Computed values

compound	symmetry	case	functional	remark	result
Ga2Te3	-	2D sheet	r2SCAN	-	DOS within ~0.2 eV of EF 0.390 states/eV per atom
Al4Te2SeS	P3m1	-	PBE+D3(BJ)	doubtful	one-third of the trace of the high-frequency dielectric tensor 7.629
ScGa2AlN4	P-42m	-	PET-OMat-S (machine-learned potential)	-	minimum optical phonon frequency ω_min at the Γ point (imaginary modes negative) 179.8 cm-1
HfZr3O8	Pmm2	shear strain of +6.75% between the [100] and [010] directions	PBEsol	-	calculated energy band gap 3.82 eV
Li6O2ClBr	P4/mmm	+1.2% [001] uniaxial strain	MACE-MPA-0 (machine-learned potential)	-	minimum optical phonon frequency ω_min at the Γ point (imaginary modes negative) 100.9 cm-1
Zn2SnGeO6	R3	ε_biax = -2% in the (0001) plane	PBE	-	ε⊥ (normal to the (0001) plane) 1.562 %
TiSiO4	Cmmm	-	LDA	-	orientationally averaged effective hole mass (harmonic average) 1.751 mₑ
B3Al5N8	Pm	-	PBEsol	-	bulk modulus 239 GPa